Calculated properties

At the rVV10 level, PuPt₅ (R3m) shows a net magnetic moment μ of 0.00 Bohr magnetons per atom.

According to DFT-r2SCAN, Pb₃MgSe₄ (R3̄m) has a CBM effective mass of 0.25 m_0.

According to vdW-DF-cx, HfOI₂ (R3m) (at 1 GPa) has an atomic volume of 23.0 Å^3/atom.

According to DFT-HSE06, Ta₃W₂ (I4/mmm) has an atomic volume of 17.1 Å^3/atom.